DFT results

We ran evGW0@r2SCAN on triclinic C16H2Br2F10N4 (P-1) (at 2 GPa) and found that its theoretical bandgap is 4.4 eV.

When wolframite InNbO4 (+1% uniaxial strain along [010]) is calculated with evGW@r2SCAN, the theoretical bandgap is 5.4 eV.

When monoclinic Sr2WAgO6 (C2/m) is calculated with TM, the theoretical bandgap is 0.0 eV.

We ran HSE06 on orthorhombic HfZrNi2Au (Cmmm) and found that its theoretical bandgap is 0.0 eV.